Calculated properties

Crystal, Symmetry, Functional, Remark, Result
monoclinic Er₂SmNa₃Te₆, C2/m, r2SCAN+rVV10 shifted to the HSE06 gap, -, "static refractive index n(0) 2.62; ε∞ 6.86; index of refraction at 589 nm 2.95; zero-frequency electronic birefringence Δn(0) 0.176; Δn(589 nm) 0.318; E_onset (direct absorption, α = 1/μm) 2.86 eV"
VCr3, P4/mmm, r2SCAN, "may be wrong, to judge by measurements", mean local plus induced spin moment per V atom 1.6 μ_B
rhombohedral AlRu₄Hf₂Sc, R-3m, r2SCAN, -, minimum hafnium–ruthenium bond distance d_min 2.63 Å; minimum ruthenium–aluminum bond distance d_min 2.67 Å; minimum scandium–ruthenium bond distance d_min 2.74 Å
tetragonal MoSnGaO₆, P4₂nm, r2SCAN+U, -, electron occupation of the 5p subshell per tin atom 0.8; VBM-referenced center of mass of the occupied Sn 5p partial DOS -4.49 eV; electron occupation of the 4d subshell per molybdenum atom 3.4; VBM-referenced center of mass of the occupied Mo 4d partial DOS -3.83 eV; electron occupation of the 2p subshell per oxygen atom 4.9; VBM-referenced center of mass of the occupied O 2p partial DOS -2.97 eV